DFT results

Q: What does vdW-DF-cx give for tungsten oxytetrachloride (I4, tetragonal)?
A: The E_f is -1.33 eV atom⁻¹.
Experimentally, it has a formation enthalpy of -671 kJ/mol (298 K).

Task: estimate the DFT-PBEsol result for lanthanum zirconate pyrochlore.
Answer: K_0 169 GPa
Measurements on La2Zr2O7 (Fd-3m) find a bulk modulus of 171 GPa (pyrochlore, 298 K, value for fully dense material, ultrasonic pulse-echo).